crystal & symmetry & theory & V/N [Å³ per atom] \\
\hline
tetragonal Hf$_4$Si$_2$AsPTe$_4$ & I-42m, No. 121 & vdW-DF2 & 25.7 \\
CaGaH5 & F-43m & DFT-LDA & 8.8 \\
tetragonal CuAuCdSnTe$_4$ & I-4, No. 82 & r2SCAN+rVV10 & 31.1 \\
monoclinic Pb$_3$S$_2$I$_2$ & C2/m, No. 12 & r2SCAN+SOC & 35.8 \\
tetragonal Au$_2$CdSiSe$_4$ & I-42m, No. 121 & HSEsol & 24.5 \\
triclinic CdGaAlSe$_3$Te & P1, No. 1 & DFT (PBEsol) & 26.9 \\
Mg2Pb3S3Se2 & R-3m & DFT-LDA & 22.8 \\
TaNbMoRh & F-43m & MS2 & 16.1 \\